Calculated properties

- orthorhombic WYB4(100) slab (Pbam), B (out of YWB) termination above B, YW (out of YWB), B, B, B, B, YWB, B, B, YWB and B, from the bulk band edges: r2SCAN meta-GGA ionization potential 4.4 eV